Calculated properties

According to DFT-r2SCAN, monoclinic Co3Mg2O8 (C2/m, monoclinic) (remark: the magnetic order is undecided) has a largest atomic magnetic moment of 0.74 μB, a saturation magnetization of 0.28 T and a lowest energy among non-FM spin configurations, referenced to FM of 0.0 meV per magnetic atom.